Calculated properties

MgSbF5 in P21/c (-0.8% biaxial strain in the (010) plane) was studied in DFT-PBE, where its distance from antimony to the furthest atom in its first coordination sphere equals 2.354 angstrom and its out-of-plane strain normal to (010) equals 0.593 %.
Within DFT-PBEsol, InGaPSb in Pmm2 (+1.6% biaxial strain in the (010) plane) is found to have a distance from antimony to the furthest atom in its first coordination sphere of 2.785 angstrom and an out-of-plane strain normal to (010) of -0.932 %.
Zn3PSb in Pmm2 (-2.4% biaxial strain in the (001) plane) was studied in DFT-PBEsol, where its distance from antimony to the furthest atom in its first coordination sphere equals 2.722 angstrom and its out-of-plane strain normal to (001) equals 2.483 %.
Within DFT-PBEsol, Sb2WO6 in Aea2 is found to have a distance from antimony to the furthest atom in its first coordination sphere of 2.309 angstrom.
Within DFT-PBEsol, InGa3As2Sb2 in Pm (-2% biaxial strain in the (001) plane) is found to have a distance from antimony to the furthest atom in its first coordination sphere of 2.775 angstrom and an out-of-plane strain normal to (001) of 1.329 %.
ScPb2SbO6 in Imm2 (-2.4% biaxial strain in the (100) plane) was studied in DFT-PBE, where its distance from antimony to the furthest atom in its first coordination sphere equals 2.024 angstrom and its out-of-plane strain normal to (100) equals 1.563 %.
Within rev-vdW-DF2, GaBNSb in Pmm2 (at 6 GPa) is found to have a distance from antimony to the furthest atom in its first coordination sphere of 2.670 angstrom and a volumetric change of -12.03 %.
Sb4SeTe5 in Cm (at 8 GPa) was studied in PBE+D3(BJ), where its distance from antimony to the furthest atom in its first coordination sphere equals 3.055 angstrom and its volumetric change equals -14.63 %.